HSE06 on r²SCAN+rVV10 geometries gives a freestanding (001)-oriented ZrO2 thin film 7 cation layers thick, cut from the ferroelectric orthorhombic Pca2_1 phase (polar axis: c, adsorbates: none, face labels: as-cut polarization) (remark: not checked against measurements; the film left that phase as it relaxed, and what it became depends on the search) a slab energy in excess of the bulk crystal divided by the total area of both surfaces of 1.331 J m-2, an E − E(bulk monoclinic P21/c) of 379.4 meV per cation and a vacuum-level shift on going from the negatively to the positively polarised face of 0.06 eV.
r²SCAN on r²SCAN+rVV10 geometries predicts that a free-standing (001) film of 2 cation layers cut from antipolar orthorhombic (Pbca) HfO2 (indexed on a 10.0 × 5.2 × 5.0 Å cell, bare) (remark: not checked against measurements; the film left that phase as it relaxed, and what it became depends on the search) has a slab energy in excess of the bulk crystal divided by the total area of both surfaces of 1.474 J m-2, an E − E(bulk monoclinic P21/c) of 1240.7 meV per cation and an absolute value of the vacuum-level discontinuity across the film of 0.00 eV.
one-shot HSE06 on r²SCAN+rVV10 orbitals and geometries gives a free-standing (101) film of 8 cation layers cut from polar orthorhombic (Pca21) Hf0.5Zr0.5O2 (polar axis c, Hf and Zr in alternate planes, 1×2 cell, with 1 × (F⁻ added on the positive face and O replaced by F on the negative face) per 74 Å² cell) (remark: not checked against measurements; includes the effect of the field from its faces' net charge) a surface excess energy per unit area, averaged over the top and bottom surfaces and referenced to the crystal and free HF and H2O at 0 K of 1.306 J m-2, a relative energy (references: monoclinic P21/c bulk, free HF and free H2O, 0 K) of 441.3 meV per cation and a total-energy change from the pristine slab per charge pair introduced at the surfaces, with HF as reactant and H2O as product (negative = exothermic) of -4.563 eV.